Computed values

Within MACE-MPA-0 (machine-learned potential), CoNiSi (space group F-43m) is found to have a volume of 13.1 Å³ per atom.
SrAl₂HfO₆ (space group P4/mmm) was studied in HSE06@PBE, where its computed band gap equals 3.96 eV.
Janus SnSSe (space group P3m1) (at a pressure of 1 GPa) was studied in PBE+D3(BJ), where its lattice constant a equals 3.740 Å, its lattice constant c equals 5.772 Å, its density equals 5.457 g/cm³, its mean distance to the nearest neighbour equals 2.636 Å, its shortest distance from Sn to its first shell of neighbours equals 2.608 Å and its longest distance from Sn to its first shell of neighbours equals 2.693 Å.
A nanosheet of HfSnZr₂Te₈ was studied in r2SCAN (remark: doubtful: it includes the strain energy of another functional's geometry), where its energy of formation equals -0.76 eV per atom.